r²SCAN ΔSCF predicts that a Ga atom (with a share of the trapped electrons; neighbours O at 1.90, 1.93 and 1.94 Å; nearest metal Zn at 2.49 Å; 3.8 Å from the defect) at an O vacancy (charge 0; the missing O was bonded to 2 Ga and 1 Zn; nearest metals Ga at 2.3 Å, Zn at 2.7 Å, Ga at 3.1 Å, Ga at 3.2 Å and Zn at 3.5 Å) in am-InGaZnO4 (remark: not checked against measurements; a learned potential made the glass; includes a lasting rearrangement of the glass) has an EB(Ga 2p) − ⟨EB(Ga 2p, defect-free film)⟩ of -0.72 eV.